Q: What does r2SCAN give for ScZr4In5 [P4/mmm]?
A: The Sc 3d orbital occupancy per atom is 1.8, the E_F-referenced center of mass of the occupied Sc 3d partial DOS is -1.37 eV, the Zr 4d orbital occupancy per atom is 3.1, the E_F-referenced center of mass of the occupied Zr 4d partial DOS is -1.57 eV, the In 5s orbital occupancy per atom is 1.1 and the E_F-referenced center of mass of the occupied In 5s partial DOS is -6.10 eV.

Q: What does r2SCAN give for Hf2Co12P7 [P-6]?
A: The Hf 5d orbital occupancy per atom is 3.3, the E_F-referenced center of mass of the occupied Hf 5d partial DOS is -3.68 eV, the Co 3d orbital occupancy per atom is 7.9, the E_F-referenced center of mass of the occupied Co 3d partial DOS is -2.44 eV, the P 3p orbital occupancy per atom is 3.7 and the E_F-referenced center of mass of the occupied P 3p partial DOS is -5.87 eV.

Task: estimate the r2SCAN result for Ba7Ir(BO3)6 [#148].
Answer: O 2p orbital occupancy per atom 5.1 and occupied O 2p band center relative to the valence band maximum -3.22 eV

Task: estimate the r2SCAN result for Ho3Al5O12 [#230].
Answer: Ho 5d orbital occupancy per atom 1.2, occupied Ho 5d band center relative to the valence band maximum -2.43 eV, Al 3p orbital occupancy per atom 0.7, occupied Al 3p band center relative to the valence band maximum -3.15 eV, O 2p orbital occupancy per atom 5.1 and occupied O 2p band center relative to the valence band maximum -1.93 eV